Computed values

[PBE0-D3(BJ)//ωB97X-D3(BJ)] gas-phase dissociative electron attachment e⁻ + Nb(SiMe3)Cl4 → Nb(SiMe3)Cl3 + Cl⁻ (remark: not checked against measurements): thermochemical threshold E_th(0 K) = -0.16 eV
[ωB97M-V//ωB97X-D3(BJ)] gas-phase dissociative electron attachment e⁻ + La(iPr-fmd)3 → La(iPr-fmd)2⁻ + iPr-fmd, iPr-fmd: N,N'-diisopropylformamidinato (remark: not checked against measurements): thermochemical threshold E_th(0 K) = 4.94 eV
[r2SCAN-D4//ωB97X-D3(BJ)] gas-phase dissociative ionization e⁻ + VPhCl3 → VCl3 + Ph⁺ + 2 e⁻ (remark: not checked against measurements): thermochemical threshold E_th(0 K) = 10.61 eV
[ωB97M-V//ωB97X-D3(BJ)] gas-phase ion-pair formation e⁻ + YCl2(NEt2) → YCl2⁻ + NEt2⁺ (rearranged) + e⁻ (remark: not checked against measurements): thermochemical threshold E_th(0 K) = 7.34 eV
[B2GP-PLYP-D3(BJ)//ωB97X-D3(BJ)] the gas-phase ion-pair formation e⁻ + MgCp2(OH2) → MgCp(OH2)⁺ + Cp⁻ + e⁻ (remark: not checked against measurements): thermochemical threshold E_th(0 K) = 6.53 eV
[CCSD(T)//ωB97X-D3(BJ)] the gas-phase ion-pair formation e⁻ + Ru(MeCp)(NH2) → Ru(NH2)⁺ + MeCp⁻ + e⁻ (remark: not checked against measurements; some of this molecule's thresholds have a large triples correction): thermochemical threshold E_th(0 K) = 10.53 eV
[ωB97M-V//ωB97X-D3(BJ)] gas-phase ion-pair formation e⁻ + Pt(CO)3(NMe3) → Pt(CO)2(NMe3)⁻ (as loosely held pieces) + CO⁺ + e⁻ (remark: not checked against measurements): thermochemical threshold E_th(0 K) = 14.44 eV
[CCSD(T)//ωB97X-D3(BJ)] gas-phase dissociative ionization e⁻ + Sc(SiMe3)Cl2 → ScCl2⁺ + SiMe3 + 2 e⁻ (remark: not checked against measurements): thermochemical threshold E_th(0 K) = 9.55 eV
[CCSD(T)//ωB97X-D3(BJ)] gas-phase ion-pair dissociation e⁻ + SbH2(NiPr2) → SbH(NiPr2)⁺ + H⁻ + e⁻ (remark: not checked against measurements): thermochemical threshold E_th(0 K) = 8.25 eV
[r2SCAN-D4//ωB97X-D3(BJ)] gas-phase dissociative ionization e⁻ + W(CO)4(NMe3) → W(CO)4⁺ + NMe3 + 2 e⁻ (remark: not checked against measurements): thermochemical threshold E_th(0 K) = 10.12 eV
[r2SCAN-D4//ωB97X-D3(BJ)] gas-phase dissociative electron attachment e⁻ + NbF5(OMe2) → NbF4(OMe2)⁻ (as loosely held pieces) + F (remark: not checked against measurements): thermochemical threshold E_th(0 K) = 4.92 eV
[ωB97M-V//ωB97X-D3(BJ)] process e⁻ + Sb(NCO)3 → Sb(NCO)2⁻ + NCO (DEA, gas phase) (remark: not checked against measurements): thermochemical threshold E_th(0 K) = 1.26 eV
[ωB97M-V//ωB97X-D3(BJ)] gas-phase dissociative ionization e⁻ + ScCl2(OtBu) → ScCl(OtBu)⁺ + Cl + 2 e⁻ (remark: not checked against measurements): thermochemical threshold E_th(0 K) = 11.44 eV
[r2SCAN-D4//ωB97X-D3(BJ)] e + TiCl4(pyridine) → TiCl3(pyridine) + Cl⁻ (dissociative attachment, gas phase), py: pyridine (remark: not checked against measurements): thermochemical threshold E_th(0 K) = -0.13 eV
[CCSD(T)//ωB97X-D3(BJ)] the gas-phase dissociative ionization e⁻ + SnH3(NEt2) → SnH3⁺ + NEt2 + 2 e⁻ (remark: not checked against measurements): thermochemical threshold E_th(0 K) = 10.24 eV
[CCSD(T)//ωB97X-D3(BJ)] the gas-phase dissociative electron attachment e⁻ + Zr(allyl)Cl3 → ZrCl3 + allyl⁻ (remark: not checked against measurements): thermochemical threshold E_th(0 K) = 2.31 eV
[ωB97M-V//ωB97X-D3(BJ)] gas-phase dissociative electron attachment e⁻ + YCl2(NEt2) → YCl(NEt2) + Cl⁻ (remark: not checked against measurements): thermochemical threshold E_th(0 K) = 1.87 eV
[ωB97M-V//ωB97X-D3(BJ)] gas-phase dissociative ionization e⁻ + Cu(Me-amd)2 → Cu(Me-amd) + Me-amd⁺ (rearranged) + 2 e⁻, Me-amd: N,N'-dimethylacetamidinato (remark: not checked against measurements): thermochemical threshold E_th(0 K) = 10.97 eV
[r2SCAN-D4//ωB97X-D3(BJ)] gas-phase dissociative ionization e⁻ + YCp2Br → YCp2⁺ + Br + 2 e⁻ (remark: not checked against measurements): thermochemical threshold E_th(0 K) = 9.70 eV
[B2GP-PLYP-D3(BJ)//ωB97X-D3(BJ)] gas-phase dissociative electron attachment e⁻ + CrO2H(NMe2) → CrO2(NMe2)⁻ + H (remark: not checked against measurements; the double hybrid and the other functionals disagree): thermochemical threshold E_th(0 K) = 1.84 eV
[r2SCAN-D4//ωB97X-D3(BJ)] the gas-phase dissociative ionization e⁻ + Pt(CO)3(NMe3) → Pt(CO)3⁺ + NMe3 + 2 e⁻ (remark: not checked against measurements): thermochemical threshold E_th(0 K) = 9.23 eV
[CCSD(T)//ωB97X-D3(BJ)] the gas-phase ion-pair formation e⁻ + WCl3Br2 → WCl3Br⁺ + Br⁻ + e⁻ (remark: not checked against measurements; some of this molecule's thresholds have a large triples correction): thermochemical threshold E_th(0 K) = 6.86 eV
[ωB97M-V//ωB97X-D3(BJ)] the gas-phase dissociative electron attachment e⁻ + Mg(EtCp)F → Mg(EtCp)⁻ + F (remark: not checked against measurements): thermochemical threshold E_th(0 K) = 5.01 eV
[ωB97M-V//ωB97X-D3(BJ)] gas-phase ion-pair formation e⁻ + InCl(NMe2)2 → InCl(NMe2)⁻ + NMe2⁺ (rearranged) + e⁻ (remark: not checked against measurements): thermochemical threshold E_th(0 K) = 5.43 eV
[B2GP-PLYP-D3(BJ)//ωB97X-D3(BJ)] the gas-phase dissociative ionization e⁻ + Pt(MeCp)Me2(NH2) → Pt(MeCp)Me(NH2)⁺ + CH3 + 2 e⁻ (remark: not checked against measurements): thermochemical threshold E_th(0 K) = 7.97 eV
[ωB97M-V//ωB97X-D3(BJ)] gas-phase dissociative electron attachment e⁻ + Ga(OH)(Me-amd)2 → Ga(OH)(Me-amd)⁻ + Me-amd, Me-amd: N,N'-dimethylacetamidinato (remark: not checked against measurements): thermochemical threshold E_th(0 K) = 2.36 eV
[PBE0-D3(BJ)//ωB97X-D3(BJ)] the gas-phase dissociative ionization e⁻ + Se(OH)(OtBu) → Se(OH) + OtBu⁺ (rearranged) + 2 e⁻ (remark: not checked against measurements): thermochemical threshold E_th(0 K) = 8.30 eV
[PBE0-D3(BJ)//ωB97X-D3(BJ)] gas-phase ion-pair formation e⁻ + AsH(NEt2)2 → AsH(NEt2)⁻ + NEt2⁺ (rearranged) + e⁻ (remark: not checked against measurements): thermochemical threshold E_th(0 K) = 6.39 eV
[B2GP-PLYP-D3(BJ)//ωB97X-D3(BJ)] gas-phase dissociative electron attachment e⁻ + InMe2(iPr-amd) → InMe(iPr-amd)⁻ + CH3, iPr-amd: N,N'-diisopropylacetamidinato (remark: not checked against measurements): thermochemical threshold E_th(0 K) = 1.50 eV
[B2GP-PLYP-D3(BJ)//ωB97X-D3(BJ)] gas-phase dissociative electron attachment e⁻ + AsMe2(tBu) → AsMe(tBu)⁻ + CH3 (remark: not checked against measurements): thermochemical threshold E_th(0 K) = 1.89 eV
[CCSD(T)//ωB97X-D3(BJ)] production of OAc⁻ plus ZrCl3 by dissociative attachment of a free electron to vapor-phase ZrCl3(OAc) (remark: not checked against measurements): thermochemical threshold E_th(0 K) = 2.19 eV
[PBE0-D3(BJ)//ωB97X-D3(BJ)] gas-phase dissociative ionization e⁻ + VO(OEt)3 → VO(OEt)2⁺ + OEt + 2 e⁻ (remark: not checked against measurements; a structure keeps a stray imaginary mode): thermochemical threshold E_th(0 K) = 11.37 eV